a Cd3MgSTe3(11-20) slab (No. 160) (11.2 Å thick film) was studied in SCAN+rVV10, where its electron affinity equals 3.97 eV.
Within r2SCAN-L, a D019 SnTi3(10-11) slab (No. 194) (10.3 Å thick film) (remark: doubtful: it includes the strain energy of another functional's geometry) is found to have a surface energy γ of 1.87 J m-2.
Within HSE12s, an ordered Cd0.5Zn0.5S(110) slab (No. 122) (7.9 Å thick film) is found to have a VBM depth below vacuum of 6.78 eV.
A neutral O vacancy (5-fold site) in AgBa2SbO6 (No. 87) (50-atom supercell, referenced to the pure elements) was studied in GGA-PBEsol, where its formation enthalpy equals 1.43 eV.
Within LDA, Ba2Au4ZnGe3 (P-4m2) (remark: doubtful: it includes the strain energy of another functional's geometry) is found to have a heat of formation of -0.54 eV/atom.
Within HSE, a CdBeSe2(100) slab (No. 33) (13.5 Å thick film) is found to have a mean NN distance of 2.301 Å, a film thickness measured between the outermost atomic centers of 11.88 Å and a minimum distance between any two atoms of 2.102 Å.
a Ni2Co2Fe(10-11) slab (No. 166) (6.4 Å thick film) was studied in r²SCAN, where its DOS near E_F (about ±0.2 eV) equals 1.004 states/eV per atom, its near-E_F spin polarization equals -71.03 % and its largest atomic spin magnetic moment equals 3.116 μB.
a Ga4InNAs4(010) slab (No. 8) (7.8 Å thick film) was studied in HSE, where its calculated bandgap equals 1.77 eV.
Within SG4, ZnAl2Ga2RuSc3 (No. 38) is found to have an atomic volume of 17.2 Å³/atom.
A neutral interstitial N atom in Al4TaTi (No. 119) (24 atoms per supercell) was studied in r²SCAN, where its DOS near E_F (about ±0.4 eV) equals 0.476 states/eV per atom.
Neutral Ir on the Ti site in Ir6Ti2B (No. 123) (36 atoms per supercell) was studied in HSE03, where its DOS near E_F (about ±0.4 eV) equals 0.478 states/eV per atom.
A neutral interstitial He atom in ZnPdSrGe2 (No. 119) (25 atoms per supercell) was studied in GGA-PBEsol, where its DOS near E_F (about ±0.4 eV) equals 0.324 states/eV per atom.
Within r2SCAN+D3(BJ), Br substituting for S (site 1 of 2) in BaCu2SnS4 (P3121) (1 in 12) is found to have a substitutional energy of 0.50 eV.
Substitutional Sb on the P site (site 2 of 3) in Ni3RuY2P4 (No. 115) (1-in-16 replacement) was studied in HSE, where its substitutional energy equals 2.06 eV.
Within PBEsol+DMFT, a SnRh3(111) slab (No. 221) (4.5 Å thick film) is found to have a max. long-lived d moment (PM state) of 0.148 μB, a maximum instantaneous local moment of a d shell of 1.255 μB and a quasiparticle mass enhancement of 1.243.
MnAg6Pt2 (Immm) was studied in GGA-PBEsol, where its heat of formation equals 0.04 eV/atom.
A sheet of vanadium oxytrifluoride (VOF3) (No. 14) (2-layer stack) was studied in rVV10, where its VBM depth below vacuum equals 9.92 eV.
Within GGA-PBEsol, a (010) film of ZrAuInTe3 (thickness ≈ 8 Å, indices referred to the ordered cell, Tl substituted for the outermost In) is found to have a DOS near E_F (about ±0.2 eV) of 0.142 states/eV per atom.
Within r²SCAN, a Cu4Pt(001) slab (No. 87) (7.4 Å thick film) is found to have a DOS near E_F (about ±0.2 eV) of 0.320 states/eV per atom.
NiCoFe3Mn (No. 99) was studied in GGA-PBEsol (remark: doubtful), where its c13 equals 147.2 GPa, its c33 equals 320.4 GPa, its c44 equals 162.9 GPa, its largest atomic spin magnetic moment equals 2.381 μB, its ν_H equals 0.251 and its longitudinal sound speed in the polycrystalline material equals 6.356 km s⁻¹.
Substitutional Sn on the Si site in tantalum disilicide (TaSi2) (No. 151) (1-in-18 replacement) was studied in r²SCAN, where its DOS near E_F (about ±0.4 eV) equals 0.287 states/eV per atom.
A neutral H interstitial in Cd6S5Se (P2/m) (48-atom cell, from the pure elements) was studied in HSE (remark: doubtful: it includes the strain energy of another functional's geometry), where its formation enthalpy equals 0.88 eV.
a Ti3C2O(010) slab (No. 12) (4.5 Å thick film) was studied in r2SCAN+D3(BJ)-ATM, where its surface energy γ equals 3.02 J m-2.
Substitutional In on the Nb site in anti-NiAs-type niobium nitride (1-in-18 replacement) was studied in GGA-PBEsol, where its DOS near E_F (about ±0.4 eV) equals 0.271 states/eV per atom.